{"formula": "Sr2YO3", "sg": "Immm, orthorhombic", "xc": "r2SCAN+rVV10", "minimum plasma energy over polarizations [eV]": 4.01, "plasma frequency anisotropy ωp,mid/ωp,max along the principal axes": 0.99, "fraction of incident solar radiation absorbed by a flat surface [%]": 34, "daylight transmittance at a film thickness of 10 nm [%]": 94, "localised surface plasmon Q factor (−ε1/ε2) for 633 nm light": 3.25, "reflectivity R(λ = 633 nm) [%]": 77}
{"formula": "barium orthogermanate (Ba2GeO4)", "sg": "Pnma, orthorhombic", "xc": "r2SCANh", "optical permittivity ε_opt": 3.36, "lowest Γ-point optical vibrational wavenumber [cm-1]": 7, "maximum zone-center phonon frequency with LO-TO splitting [cm-1]": 817}
{"formula": "SrAlGeBO6", "sg": "P2_1/c, monoclinic", "xc": "r²SCAN", "G [GPa]": 91, "Young's modulus of elasticity [GPa]": 231}
{"formula": "ordered Hg0.5Zn0.5S", "sg": "I-42d, tetragonal", "xc": "r2SCAN+rVV10", "mass per unit volume [g/cm3]": 6.18, "energy above the convex hull of competing phases [meV atom⁻¹]": 25, "energy of cohesion [eV per atom]": 2.73}